Relaxed structures from a DFT study of the gas-phase ligand exchange IrF6 + Al(N(CH3)2)3 → Ir(N(CH3)2)F5 + Al(N(CH3)2)2F

They can include metastable forms and fragments. Learned potentials proposed many of the starting structures.

The products' complex (1 Al, 6 C, 6 F, 18 H, 1 Ir and 3 N atoms, quartet), relaxed in ωB97X-D3(BJ):
35
pbc="F F F"
Ir 0.109 0.01 -1.963
F 1.409 1.016 -2.971
F -1.092 -0.936 -0.525
F 1.334 -0.495 -0.291
F 0.46 -1.552 -3.039
F -1.418 0.454 1.786
F -0.218 1.43 -0.449
Al -0.138 0.012 0.746
C -2.293 -0.379 -3.526
H -3.154 -0.328 -2.834
H -1.879 -1.396 -3.51
H -2.645 -0.137 -4.543
N -1.268 0.553 -3.118
C -1.434 1.947 -3.456
H -0.462 2.452 -3.378
H -2.148 2.426 -2.762
H -1.821 2.046 -4.484
C 0.816 2.388 2.292
H -0.261 2.4 2.501
H 1.005 3.096 1.461
H 1.404 2.715 3.165
N 1.2 1.08 1.843
C 2.599 0.766 1.901
H 2.745 -0.323 1.886
H 3.071 1.156 0.978
H 3.092 1.223 2.773
C -0.079 -1.77 3.198
H 0.618 -2.467 3.694
H -0.026 -0.769 3.646
H -1.108 -2.148 3.356
N 0.166 -1.7 1.787
C 0.344 -2.951 1.104
H 0.837 -3.704 1.74
H 0.896 -2.787 0.169
H -0.659 -3.327 0.823

An intermediate (1 Al, 6 C, 6 F, 18 H, 1 Ir and 3 N atoms, quartet), relaxed in ωB97X-D3(BJ):
35
pbc="F F F"
Ir 0.981 2.897 -0.084
F -1.259 -1.003 -1.465
F 0.768 0.978 0.711
F 2.583 2.263 -0.953
F -0.584 3.401 0.925
F 1.243 4.649 -0.706
F -0.363 1.49 -1.442
Al -0.294 0.022 -0.473
C 2.689 -0.789 -0.818
H 3.301 -1.468 -1.435
H 3.218 0.18 -0.727
H 2.558 -1.199 0.191
N 1.422 -0.515 -1.429
C 1.467 -0.25 -2.841
H 0.458 -0.323 -3.265
H 2.171 -0.923 -3.358
H 1.822 0.791 -2.962
C -2.968 1.241 -0.175
H -3.002 0.78 -1.169
H -2.727 2.314 -0.297
H -3.937 1.155 0.343
N -1.9 0.661 0.594
C -1.963 0.913 2.005
H -2.984 0.77 2.398
H -1.25 0.284 2.55
H -1.669 1.97 2.156
C -0.587 -2.851 0.459
H -0.164 -3.127 -0.522
H -1.666 -2.732 0.27
H -0.401 -3.643 1.2
N -0.043 -1.577 0.849
C 0.639 -1.572 2.115
H -0.064 -1.866 2.917
H 1.061 -0.583 2.326
H 1.441 -2.334 2.113

The reactants' complex (1 Al, 6 C, 6 F, 18 H, 1 Ir and 3 N atoms, quartet), relaxed in ωB97X-D3(BJ):
35
pbc="F F F"
Ir 2.481 1.632 1.584
F 3.664 0.854 2.79
F 3.988 2.414 0.704
F 2.316 -0.023 0.429
F 2.27 3.227 2.517
F 0.713 0.662 2.155
F 1.084 2.079 0.188
Al 0.416 0.284 0.367
C 0.397 1.377 -2.46
H 1.302 2.004 -2.558
H 0.093 1.057 -3.472
H -0.384 1.983 -1.987
N 0.723 0.242 -1.638
C 1.644 -0.692 -2.228
H 1.331 -0.965 -3.251
H 1.747 -1.583 -1.597
H 2.635 -0.206 -2.292
C -2.145 0.959 1.577
H -2.703 0.072 1.94
H -1.448 1.278 2.361
H -2.885 1.763 1.414
N -1.442 0.67 0.344
C -2.362 0.344 -0.717
H -1.839 0.078 -1.644
H -3.025 1.204 -0.932
H -3.02 -0.506 -0.446
C -0.768 -2.34 -0.417
H -1.855 -2.471 -0.247
H -0.633 -1.921 -1.422
H -0.319 -3.351 -0.403
N -0.163 -1.509 0.595
C -0.402 -2.039 1.922
H -1.484 -2.052 2.161
H -0.044 -3.083 1.984
H 0.118 -1.445 2.681
